First-principles data

Within r2SCAN+rVV10, the reaction N-H* + Ru(EtCp)2 → N-Ru(EtCp)* + EtCpH (Ru(EtCp)2 = bis(ethylcyclopentadienyl)ruthenium) at a full inhibitor layer of butylamine (bound by BuNH2 → C4H11N*; 1.7 per nm²), less one molecule per cell, on amorphous Si3N4 surface with 4.3 NH2 nm⁻² and 4.3 NH nm⁻² (surface cell area 1.16 nm²) (remark: an unconfirmed saddle; one patch of a glass that a learned potential made; the slab has a lower form) is found to have a Bader charge of the reacting N atom at the transition state of -1.60 e, a Bader charge of the reacting H atom at the transition state of 0.33 e, a Bader charge of the reacting Ru atom at the transition state of 0.83 e and a Bader charge of the reacting C atom at the transition state of -0.17 e.